DFT results

Ca2Mg2GeSi (space group P4mm), Li on Ca's site, site 1b at 0.5 0.5 0.31, in the growth that favours it most / r2SCAN with HSE06 band edges / E_f(q = 0, EF = E_VBM) 0.48 eV / E_f(q = -1, EF = E_VBM) 0.50 eV